rev-vdW-DF2 predicts that H2 adsorbed on a (0001) ruthenium surface already carrying 2.5 acetylacetonate groups per square nanometer (1.59 nm² cell, acac: acetylacetonate) has a shortest bond from adsorbate H to surface Ru of 1.74 Å and a H-H bond length within the adsorbate of 0.92 Å.